First-principles data

We ran r2SCAN+rVV10 on AgCd2InS4 (Cm) and found that its bulk over shear modulus is 4.08, its longitudinal sound speed is 4.02 km/s, its transverse sound speed is 1.73 km/s, its mean sound speed is 1.95 km/s, its Debye temperature is 200 K and its minimum lattice thermal conductivity is 0.49 W/(m K). We ran r2SCAN on PdSe$_2$ (palladium diselenide) (C2/c) and found that its bulk over shear modulus is 1.71, its longitudinal sound speed is 3.70 km/s, its transverse sound speed is 2.13 km/s, its mean sound speed is 2.36 km/s, its Debye temperature is 255 K and its minimum lattice thermal conductivity is 0.58 W/(m K). When Cs3BS3 (P21/c) is calculated with r2SCAN+rVV10, the bulk over shear modulus is 2.06, the longitudinal sound speed is 2.79 km/s, the transverse sound speed is 1.52 km/s, the mean sound speed is 1.69 km/s, the Debye temperature is 158 K and the minimum lattice thermal conductivity is 0.32 W/(m K). We ran r2SCAN on SrZn$_2$F$_6$ (C2/m) and found that its bulk over shear modulus is 2.73, its longitudinal sound speed is 4.75 km/s, its transverse sound speed is 2.36 km/s, its mean sound speed is 2.65 km/s, its Debye temperature is 322 K and its minimum lattice thermal conductivity is 0.88 W/(m K).